First-principles data

## cubic Co (cobalt) in Fm3̄m, (1 1 0) surface plane, thickness t = 10.0 Å
GGA-PBE results
avg. NN distance r_NN: 2.403 Å
distance between the top and bottom atomic planes of the slab: 8.453 Å
separation of the closest pair of atoms: 2.362 Å

## orthorhombic ZrTiSi₂ in Pmn2₁, (1 0 0) surface plane, thickness t = 5.6 Å
WC results
workfunction: 3.9 eV

## trigonal InGaAs₂ in P3m1, (112̄0) surface plane, thickness t = 8.3 Å
BLYP results
ionization energy: 4.8 eV

## Ag3Cr3Se2STe3 in Cm
HSEsol results
largest atomic spin magnetic moment: 3.222 μB